First-principles data

Within PET-OMat, harmonic (on a structure that the potential relaxed and DFT didn't), MnF3 (C2/m) is found to have a lowest zone-center optical phonon frequency (MLIP, imaginary shown as negative) of 82 cm⁻¹, a MLIP highest zone-center phonon frequency without the non-analytical correction of 658 cm⁻¹, a lowest phonon frequency at cell-doubling wavevectors from a machine-learning potential (negative if imaginary) of 52 cm⁻¹, a frequency of the most unstable phonon mode with a machine-learned interatomic potential (negative, or 0 if all modes are stable) of 0 cm⁻¹, a MLIP maximum phonon frequency of 690 cm⁻¹ and a mean phonon frequency ⟨ω⟩ (MLIP) of 275 cm⁻¹.